Calculations on hexagonal Al1 Li1 O2 [P6₃/mmc, hexagonal] with GW (G₀W₀@PBE) yield a calculated min. direct gap of 6.017 eV.
With DFT-PBE, we obtain for monoclinic In2 N4 Sc1 Y1 [P2/m, monoclinic] a calculated min. direct gap of 1.791 eV.
With DFT-HSE06, we obtain for monoclinic Cr1 Mo1 S6 [Pm, monoclinic] a calculated min. direct gap of 0.953 eV.
Calculations on rock-salt ZnO (under biaxial strain of +1% in the (111) plane) with DFT-PBE yield a calculated min. direct gap of 1.735 eV. In experiments on unstrained ZnO (P63mc), the band gap is 3.2 eV (bulk).